Calculated properties

Calculations on neutral Ta$_{\mathrm{i}}$ in trigonal TaMoSSe$_3$ (P3m1, trigonal) (48-atom cell, from the pure elements) with PET-OMAD-S (machine-learned potential) (remark: doubtful: it includes the strain energy of another functional's geometry) yield an energy of formation of 0.44 eV.

With DFT-LDA, we obtain for neutral V$_{\mathrm{O}}$ in rhombohedral Ba$_4$PtO$_6$ (R$\bar{3}$c, rhombohedral) (44-atom cell, from the pure elements) (remark: doubtful: it includes the strain energy of another functional's geometry) an energy of formation of 3.58 eV.

With GGA-PBEsol, we obtain for a neutral S vacancy (site 1 of 5) in Mg2Zn4S5Se (Cm) (36-atom cell, from the pure elements) an energy of formation of 3.76 eV.

Calculations on a neutral In vacancy in In4Sn5 (I4/mmm) (27-atom cell, In-rich) with BEEF-vdW (remark: doubtful: it includes the strain energy of another functional's geometry) yield an energy of formation of 0.17 eV.

With r²SCAN, we obtain for a neutral Zn vacancy in RbLiZnSe2 (I-4m2) (25-atom cell, from the pure elements) an energy of formation of 3.63 eV.

Calculations on a neutral Ta vacancy in Ta2Nb (I4/mmm) (27-atom cell, Nb-rich) with r²SCAN yield an energy of formation of 3.10 eV.

With GGA-PBEsol, we obtain for a neutral As vacancy in Ga4AsBi3 (P-43m) (32-atom cell, from the pure elements) an energy of formation of 2.13 eV.

With r²SCAN, we obtain for neutral Y$_{\mathrm{i}}$ in tetragonal Y$_2$RuPt$_3$Ga$_4$ (P$\bar{4}$m2, tetragonal) (30-atom cell, from the pure elements) (remark: doubtful: it includes the strain energy of another functional's geometry) an energy of formation of 3.43 eV.

Calculations on neutral Hf$_{\mathrm{Zr}}$ (next to 6 Bi, 2 Hf and 2 Zr) in orthorhombic HfZr$_3$Bi$_4$ (Pmmn, orthorhombic) (32-atom cell, from the pure elements) with PET-MAD-S 1.6 (machine-learned potential) yield an energy of formation of 0.39 eV.

Calculations on neutral Ti$_{\mathrm{i}}$ in orthorhombic CuAlTiS$_4$ (Imma, orthorhombic) (28-atom cell, from the pure elements) with PET-OMAD-S (machine-learned potential) yield an energy of formation of -0.98 eV.

Calculations on neutral Sb$_{\mathrm{Bi}}$ in orthorhombic Cs$_4$Cu$_2$SbBi (Amm2, orthorhombic) (32-atom cell, from the pure elements) with SevenNet-0 (machine-learned potential) yield an energy of formation of -0.43 eV.

With GGA-PBEsol, we obtain for neutral V$_{\mathrm{As}}$ (next to 2 Al and 2 In) in orthorhombic In$_3$AlAs$_2$Sb$_2$ (Pmm2, orthorhombic) (32-atom cell, from the pure elements) an energy of formation of 2.85 eV.